| crystal | space group | case | theory | remark | result |
|---|---|---|---|---|---|
| InP | F4̄3m, #216 | constant hydrostatic P = 4 GPa, tension ∥ [111], other σ_ij relaxed, σ and ε referenced to the state under P alone | HSE06 on r2SCAN geometries | not checked against measurements; in r2SCAN an instability sets in before the peak | ideal tensile strength (estimated at r2SCAN's peak strain) 17.6 GPa |
| Ru | P6₃/mmc, #194 | under uniaxial tension along [101̄1], all other stress components relaxed | r2SCAN meta-GGA | this method missed its lab check | ideal tensile strength (first peak of the true stress) 29.4 GPa; ratio of the ideal strength to the Young's modulus 0.058 |
| SrTiO₃ | Pm3̄m, #221 | cubic perovskite structure, in tension along [100], other stresses relaxed | RPBE | the same calculation in r2SCAN missed its lab check; in r2SCAN the structure is unstable, or nearly so, even before it's strained; earlier instabilities weren't tested | ideal tensile strength (first peak of the true stress) 18.5 GPa |
| AlN | P63mc | ordered alloy with P on 1 of 8 N sites, wurtzite structure, neutral Al8N7P cell of symmetry P3m1, in tension along [0001], other stresses relaxed | DFT (PBEsol) | not checked against measurements; earlier instabilities weren't tested | ideal tensile strength (first peak of the true stress) 29.3 GPa; engineering tensile strain at the peak stress 12.5 %; change in the ideal tensile strength from the pure host's -28.6 % |
| SiC | P6₃mc, #186 | 4H structure, tensile strain applied along [21̄1̄3], other strain components free to relax | DFT (PBEsol) | the same calculation in r2SCAN missed its lab check | ideal tensile strength (first peak of the true stress) 49.8 GPa |
| NbN | Fm-3m | in tension along [110], other stresses relaxed | DFT (PBEsol) | the same calculation in r2SCAN missed its lab check; in r2SCAN the structure is unstable, or nearly so, even before it's strained; earlier instabilities weren't tested | ideal tensile strength (first peak of the true stress) 14.5 GPa |
| NiSi | Pnma, #62 | MnP prototype, b < a < c setting, [100] tensile loading, other stresses relaxed to zero | DFT (PBEsol) | the same calculation in r2SCAN missed its lab check; not well converged with the k-mesh, so an early peak may not be real | ideal tensile strength (first peak of the true stress) 4.51 GPa |
| Si | Fd3̄m, #227 | under uniaxial tension along [221], all other stress components relaxed | HSE06 on r2SCAN geometries | the same calculation in r2SCAN missed its lab check | ideal tensile strength (estimated at r2SCAN's peak strain) 23.4 GPa |
| N solute occupying an interstice in the Σ3 (111)/[11̄0] symmetric tilt GB of bcc Mo | - | one N atom per 0.17 nm² of GB area, tension normal to the GB at 0 K, lateral lattice parameters fixed, 30-site bicrystal, minimum width 4.5 Å, GB spacing 14 Å | DFT (PBEsol) | not checked against measurements; a rearranged structure's, as it gave way in part first, so it may depend much on the loading steps; usually a few % past an instability | ideal tensile strength (the highest normal stress) 37.1 GPa |
| Rh | Fm-3m | under a constant hydrostatic pressure of 4 GPa, in tension along [100], other stresses relaxed, stress and strain counted from the hydrostatic state | r2SCAN meta-GGA | not checked against measurements; run without spin, though a magnetic state lies lower at the highest stress; in r2SCAN an instability sets in before the peak | ideal tensile strength (first peak of the true stress) 39.6 GPa; engineering tensile strain at the peak stress 32.5 % |
| BAs | F4̄3m, #216 | under uniaxial tension along [100], all other stress components relaxed | RPBE | the same calculation in r2SCAN missed its lab check | ideal tensile strength (first peak of the true stress) 45.5 GPa |
| GaN | P6₃mc, #186 | hexagonal wurtzite, uniaxial [21̄1̄0] tension superimposed on a constant hydrostatic tensile preload of 2 GPa, other stresses relaxed, stress and strain zeroed after preloading | HSE06 on r2SCAN geometries | not checked against measurements | ideal tensile strength (estimated at r2SCAN's peak strain) 39.5 GPa |
| HfO₂ | P2₁/c, #14 | monoclinic baddeleyite phase, a < b < c, β = 100°, [010] tension, all other stress components relaxed | HSE06 on r2SCAN geometries | the same calculation in r2SCAN missed its lab check | ideal tensile strength (estimated at r2SCAN's peak strain) 26.6 GPa |
| GaP | F4̄3m, #216 | under uniaxial tension along [111], all other stress components relaxed | HSE06 on r2SCAN geometries | the same calculation in r2SCAN missed its lab check | ideal tensile strength (estimated at r2SCAN's peak strain) 16.4 GPa |
| Ir | Fm3̄m, #225 | under uniaxial tension along [211], all other stress components relaxed | RPBE | the same calculation in r2SCAN missed its lab check; in r2SCAN an instability sets in before the peak | ideal tensile strength (first peak of the true stress) 36.7 GPa |
| RuAl | Pm3̄m, #221 | under uniaxial tension along [221], all other stress components relaxed | r2SCAN meta-GGA | this method missed its lab check; run without spin, though a magnetic state lies lower at the highest stress; in r2SCAN an instability sets in before the peak | ideal tensile strength (first peak of the true stress) 27.0 GPa; ratio of the ideal strength to the Young's modulus 0.084 |
| Ge | Fd3̄m, #227 | under uniaxial tension along [110], all other stress components relaxed | r2SCAN meta-GGA | this method missed its lab check | ideal tensile strength (first peak of the true stress) 13.4 GPa; ratio of the ideal strength to the Young's modulus 0.099 |
| C | Fd-3m | under a constant hydrostatic pressure of 4 GPa, in tension along [111], other stresses relaxed, stress and strain counted from the hydrostatic state | DFT (PBEsol) | not checked against measurements | ideal tensile strength (first peak of the true stress) 93.0 GPa; engineering tensile strain at the peak stress 13.4 % |
| NiAl | Pm-3m | in tension along [211], other stresses relaxed | RPBE | the same calculation in r2SCAN missed its lab check | ideal tensile strength (first peak of the true stress) 14.1 GPa |
| AuAl₂ | Fm3̄m, #225 | C1 (fluorite) structure, fully relaxed tensile deformation in the [100] direction | r2SCAN meta-GGA | this method missed its lab check; in r2SCAN an instability sets in before the peak | ideal tensile strength (first peak of the true stress) 21.1 GPa; ratio of the ideal strength to the Young's modulus 0.268 |
| CeO2 | Fm-3m | fluorite-type structure, in tension along [110], other stresses relaxed | r2SCAN meta-GGA | this method missed its lab check; in r2SCAN an instability sets in before the peak | ideal tensile strength (first peak of the true stress) 19.0 GPa; ratio of the ideal strength to the Young's modulus 0.110 |
| MoSi₂ | I4/mmm, #139 | C11b-type, [100] tensile loading, transverse and shear stresses relaxed | r2SCAN meta-GGA | this method missed its lab check; in r2SCAN an instability sets in before the peak | ideal tensile strength (first peak of the true stress) 40.5 GPa; ratio of the ideal strength to the Young's modulus 0.105 |
| Fe | Im3̄m, #229 | under uniaxial tension along [100], all other stress components relaxed | r2SCAN meta-GGA | the same calculation in PBEsol missed its lab check; functionals differ widely for this metal | ideal tensile strength (first peak of the true stress) 8.95 GPa |
| W | Im3̄m, #229 | constant hydrostatic P = 4 GPa, tension ∥ [100], other σ_ij relaxed, σ and ε referenced to the state under P alone | DFT (PBEsol) | not checked against measurements | ideal tensile strength (first peak of the true stress) 30.9 GPa; engineering tensile strain at the peak stress 13.6 % |